Simulation summary

CF₃CH₂OH on clean Cu(111), coverage 1.14 per nm², intact by r2SCAN+rVV10 (remark: this method missed its lab check) => adsorption energy (negative if bound) -0.50 eV